Calculated properties

bare Ru(0001) surface, reaction AlMe3 → C3H8Al* + H* (by C-H scission; AlMe3 = trimethylaluminium) at a full inhibitor layer of acetic acid (bound by AcOH → C2H3O2* + ½ H2; 7.6 per nm²), less one molecule per cell,, A = 1.57 nm², P = 10 Pa / transition-state theory on rev-vdW-DF2//r2SCAN+rVV10 (remark: not checked against measurements; an unconfirmed saddle; assumes that the H is carried off; the inhibitors move aside, over an unknown barrier; with estimated vibrations) / log10 of the net turnover frequency in s⁻¹ at 150 °C, neglecting competing reactions: 0.6 / log10 of the net turnover frequency in s⁻¹ at 250 °C, neglecting competing reactions: 0.2 / log10 of the net turnover frequency in s⁻¹ at 350 °C, neglecting competing reactions: 0.0
amorphous InGaZnO4 (cooled at 270 K/ps), In atom (neighbours O at 2.04, 2.05, 2.11, 2.20 and 2.36 Å; nearest metal Zn at 3.06 Å; 4.36 Å from the defect) at interstitial H (charge 0; as H on metal; nearest metals Zn at 1.8 Å, In at 2.1 Å, In at 2.7 Å, Ga at 3.2 Å and In at 3.5 Å) / LAK on r2SCAN geometries (remark: a learned potential made the glass; the structure isn't a minimum in HSE06; this form is never the stable one in HSE06) / s-projected atomic spin population (PAW sphere): -0.002 electrons / spin-up minus spin-down p occupancy of the atom's PAW sphere: 0.000 electrons / d contribution to the atomic spin moment inside the PAW sphere: 0.001 electrons
4H-carborundum, fluorine–nitrogen complex (FC–NC), 4H polytype, charge -1, spin 1/2, on the hexagonal site of C and the quasi-cubic site of C, about C1 symmetry, nucleus: C with 4 Si at 1.88 to 1.93 Å, 1.93 Å from the atom with the most spin / HSE06 / principal ¹³C hyperfine coupling constant of smallest magnitude: 22.8 MHz / principal ¹³C hyperfine coupling constant of intermediate magnitude: 23.0 MHz / ¹³C hyperfine tensor eigenvalue with the largest absolute value: 31.4 MHz / core-polarization contribution to the ¹³C isotropic hyperfine coupling constant: -1.94 MHz
NH$_2$/NH-terminated amorphous Si$_3$N$_4$ (4.3 NH$_2$/nm², 4.3 NH/nm²), reaction [C2H3O2]* + HfCp(NMe2)3 → NMe2* + [C2H3O2]Hf(C5H5)(NMe2)2 (HfCp(NMe2)3 = (cyclopentadienyl)tris(dimethylamido)hafnium) at a full inhibitor layer of acetic acid (bound by AcOH + NH2* → C2H3O2* + NH3; 4.3 per nm²), less one molecule per cell,, surface cell area 1.16 nm² / optB88-vdW//r2SCAN+rVV10 (remark: not checked against measurements; from a constrained structure, not a true saddle; its edge-sharing tetrahedra may be unusually reactive; one patch of a glass that a learned potential made; the slab has a lower form) / apparent barrier (transition state vs. separated reactants): 0.51 eV / activation energy E$_a$ referenced to the adsorbed state: 1.66 eV
α-cristobalite SiO$_2$(101) with a surface Si–CH$_3$ density of 4.9 nm⁻², surface C atom (bonded to 3 H, and to F of the adsorbate; 1.1 Å above the adsorbate-free surface's top heavy atom) beside reacted ClF3 (split into ClF (with no bond to the surface), CH3F (with CH3 from the slab, with no bond to the surface) and F (on Si)), 0.61 nm⁻² coverage / r2SCAN+rVV10 (remark: other products may be lower) / C–H bond length: 1.09 Å / d(C–F_ads): 1.39 Å
originally adsorbate-free Si(111) in the (2×2) adatom/rest-atom reconstruction, with 11.7 H nm⁻² added by adsorption, removal of one surface atom as SiH2(g), 1.53 nm² supercell / HSE06//r2SCAN+rVV10 (remark: not checked against measurements; a rebuilt layer, which a real surface needn't reach; an upper bound) / energy required for removal at the least strongly held site found, any ligands being taken from the surface: 2.73 eV
molybdenum [No. 229], ruthenium impurity atom on the (110) facet, referenced to substitutional Ru on a mid-terrace Mo site in the topmost layer, unreconstructed stepped (5 4 $\bar{1}$) with 11.5 Å terraces and step edges parallel to [1$\bar{1}$1], one Ru every 8.1 Å along the step direction / PBEsol (remark: not checked against measurements) / substitutional site energy at a step-edge Mo position: -0.18 eV / substitutional site energy at a surface-layer Mo position at the step bottom: 0.27 eV / site energy E$_{site}$ as an adatom attached to the step edge (bulk reference for the extra host Mo atom): 0.26 eV / energy of the terrace adatom site, with the extra Mo atom at its bulk chemical potential: 0.63 eV
SiCl adlayer on the Ru/Si-terminated RuSi(110) surface (CsCl structure), supercell area of 0.97 nm² / r2SCAN+rVV10//rev-vdW-DF2 (remark: not checked against measurements) / ΔE$_f$ per adsorbate at θ = 9.3 nm⁻² (ref. SiH$_4$(g), HCl(g), H$_2$(g)): -1.23 eV / ΔE$_f$ per adsorbate at θ = 10.3 nm⁻² (ref. SiH$_4$(g), HCl(g), H$_2$(g)): -1.06 eV
loss of one H atom from adsorbed CH$_2$CNH to the surface, forming CH$_2$CN* and H*, on Si-terminated CoSi$_2$(111) / r2SCAN+rVV10//rev-vdW-DF2 (remark: not checked against measurements) / surface reaction energy ΔE, each adsorbate in its own cell: 0.51 eV
NH$_3$ attack on a Ge(OH)$_3$-OSiH$_3$ cluster representing oxidized SiGe with Ge–O bond rupture in aqueous medium, associative attack at 1 molar etchant, with 3 more water molecules included explicitly / LC-ωPBE-D3(BJ)/SMD//B3LYP-D4 (remark: this method missed its lab check) / Gibbs free energy barrier at 25 °C (largest rise from the reactants or any preceding minimum): 69.8 kJ/mol / base-10 logarithm of the per-bond Eyring rate in s⁻¹ at 25 °C and an etchant concentration of 1 mol L⁻¹: 0.6
V_O in a TaN(001)/a-HfO$_2$/TaN(001) stack, 5.7 angstrom from the electrode's outer atomic plane at interface no. 1, inside non-crystalline HfO$_2$, bonding partners 4 Hf, 8.0×10¹³ per square centimetre / LAK (remark: one site in one model) / q at E$_F$ of the electrode: 0.00 e / number of electrons transferred from the defect to the electrode (Bader): 0.02
hydroxylated monoclinic ZrO$_2$ ($\bar{1}$11) facet with 4.5 μ-OH groups per nm², O atom (bonded to H and C, and to Zr of the surface; donating an H bond to O) of intact adsorbed acetylacetone (enol), 0.75 nm⁻² coverage / r2SCAN ΔSCF on r2SCAN+rVV10 geometries (remark: not checked against measurements; at best metastable, as a reacted form is lower; a bond of the surface opens) / core-level O 1s binding-energy shift (relative to O bonded to H and C in gaseous Hacac): -1.00 eV / initial-state part of the O 1s shift (relative to O bonded to H and C in gaseous Hacac): 0.33 eV / final-state (screening) part of the O 1s shift (relative to O bonded to H and C in gaseous Hacac): -1.33 eV
unsupported (001) nanosheet of 7 cation layers taken from the Pbcn polymorph of TiO$_2$ (isostructural with α-PbO$_2$), clean slab, indexed to a 4.5 × 5.5 × 4.9 Å bulk cell / r2SCAN+rVV10 (remark: not checked against measurements) / layer-resolved ECoN averaged over both slab faces, cation layer 1 from the surface: 4.3 / layer-resolved ECoN averaged over both slab faces, cation layer 2 from the surface: 5.6 / layer-resolved ECoN averaged over both slab faces, cation layer 3 from the surface: 5.5 / layer-resolved ECoN averaged over both slab faces, cation layer 4 from the surface: 5.6
o-hafnium(IV) oxide [No. 29], oxygen-site carbon (CO), charge +3, spin 1/2, on the O site with 4 Hf at a mean 2.18 Å, about C1 symmetry, nucleus: Hf with 7 O at 2.03 to 2.28 Å, 4.77 Å from the atom with the most spin / DD-PBE0 on HSE06 geometries (remark: the electron may be partly the host's own; the isotropic part lacks core polarization) / isotropic hyperfine coupling constant of ¹⁷⁷Hf: 12.3 MHz / dipolar ¹⁷⁷Hf hyperfine coupling constant T (A∥ = a$_{iso}$ + 2T): 0.67 MHz
the gas-phase dissociative ionization e⁻ + SeH(CF3) → SeH + CF3⁺ + 2 e⁻ / ωB97M-V//ωB97X-D3(BJ) (remark: not checked against measurements) / E$_{th}$ (thermochemical, 0 K): 11.65 eV
unsupported ultrathin film of alpha-phase Ga$_2$O$_3$ (corundum, R$\bar{3}$c) consisting of 8 cation layers parallel to (01$\bar{1}$2), indexed in a 5.0 × 5.0 × 13.4 Å basis, double-sided H$_2$O adsorption, 3 per side per 27 Å² cell / PBEsol on r2SCAN+rVV10 geometries (remark: the same calculation in r2SCAN+rVV10 missed its lab check) / specific surface energy (mean of both faces, relative to the crystal and free H2O at 0 K): -0.7 J/m2 / average adsorption energy E$_{ads}$ per H$_2$O molecule, referenced to the clean slab (negative if favourable): -1.179 eV